Computed values

* tetragonal InN2Sc in P4/mmm, tetragonal, [001] axis strained uniaxially by -1%: LDA mean transverse strain 0.281 %
* hexagonal In2S4Zn in P63mc, hexagonal, [1-100] axis strained uniaxially by -1%: PBE+D3(BJ) mean transverse strain 0.313 %
* α-O3W in P4/ncc, tetragonal, [110] axis strained uniaxially by -1.5%: PBEsol mean transverse strain -0.282 %
* hexagonal K6S4Zn in P63mc, hexagonal, [11-20] axis strained uniaxially by +1.5%: PBEsol mean transverse strain -0.455 %
* GaN, [0001] axis strained uniaxially by +2%: PBEsol mean transverse strain -0.358 %
* trigonal Pt3Se5Te in P31m, trigonal, [11-20] axis strained uniaxially by -3%: rev-vdW-DF2 mean transverse strain 1.350 %
* tetragonal Cu8O3S in P-42m, tetragonal, [110] axis strained uniaxially by -2%: PBEsol mean transverse strain 0.986 %
* Ga5AlN6 in P3m1, -0.5% uniaxial strain along [11-20]: PBEsol mean transverse strain 0.121 %
* rhombohedral CaHfLa2Zn4 in R-3m, rhombohedral, [0001] axis strained uniaxially by +1%: PBEsol mean transverse strain -0.241 %
* rhombohedral Hg2IP in R3m, rhombohedral, [11-20] axis strained uniaxially by -2.4%: PBE+D3(BJ) mean transverse strain 0.850 %
* tetragonal GaIn3Se4 in I-42m, tetragonal, [001] axis strained uniaxially by -1.5%: r2SCAN mean transverse strain 0.406 %
* tetragonal Al2F9Ga in P4/mmm, tetragonal, [110] axis strained uniaxially by -0.5%: PBEsol mean transverse strain 0.166 %
* trigonal C3Ta2V in P-3m1, trigonal, [0001] axis strained uniaxially by -0.8%: PBE mean transverse strain 0.220 %
* trigonal MgO2Zn in P-3m1, trigonal, [11-20] axis strained uniaxially by +1.2%: r2SCAN mean transverse strain -0.294 %
* trigonal Se in P3221, trigonal, [1-100] axis strained uniaxially by -1.5%: PBE+D3(BJ) mean transverse strain 0.378 %
* Sc2O3 in R-3c, -2% uniaxial strain along [0001]: PBEsol mean transverse strain 0.488 %
* rhombohedral Li2NbO6Ta in R-3, rhombohedral, [11-20] axis strained uniaxially by -1%: PBEsol mean transverse strain 0.220 %
* tetragonal FeNbO6Pb2 in P4/mmm, tetragonal, [001] axis strained uniaxially by +1.6%: PBEsol mean transverse strain -0.279 %
* ScGaN2 in R-3m, +1.5% uniaxial strain along [0001]: PBE mean transverse strain -0.244 %
* MoVS2Te2 in P3m1, +0.75% uniaxial strain along [1-100]: PBE+D3(BJ) mean transverse strain -0.122 %
* tetragonal CaO6SrTi2 in I-42m, tetragonal, [110] axis strained uniaxially by -1%: r2SCAN mean transverse strain 0.242 %
* trigonal AlAs2In in P3m1, trigonal, [0001] axis strained uniaxially by +3.6%: PBEsol mean transverse strain -0.712 %
* hexagonal LiSbZn in P63mc, hexagonal, [010] axis strained uniaxially by +1.2%: LDA mean transverse strain -0.327 %
* trigonal CuHfN2 in P3m1, trigonal, [0001] axis strained uniaxially by -3%: PBE mean transverse strain 0.728 %
* hexagonal IrMn3 in P63/mmc, hexagonal, [1-100] axis strained uniaxially by +4.5%: PBE mean transverse strain -1.148 %
* Pb2CuWO6 in I4/m, +2% uniaxial strain along [001]: PBEsol mean transverse strain -0.536 %
* ZnCdGeSiO6 in R3, +2% uniaxial strain along [0001]: r2SCAN mean transverse strain -0.264 %
* hexagonal As2EuIn2 in P63/mmc, hexagonal, [1-100] axis strained uniaxially by -1%: PBEsol mean transverse strain 0.305 %
* corundum-type Ga2O3, [1-100] axis strained uniaxially by -0.75%: PBEsol mean transverse strain 0.236 %
* Ta4MoS8 in P-3m1, +0.75% uniaxial strain along [0001]: PBE+D3(BJ) mean transverse strain -0.034 %
* Al2AsSb in P3m1, +2% uniaxial strain along [0001]: PBE mean transverse strain -0.360 %
* CrNiTe2 in P-3m1, +3% uniaxial strain along [11-20]: PBEsol mean transverse strain -0.961 %